DFT results

TlPt2Se3 in P-3m1, Se vacancy (VSe); r²SCAN with HSE06 band edges (remark: further charges may be stable); transition level above valence band (0/-1): 0.71 eV; transition level below conduction band (0/-1): 0.28 eV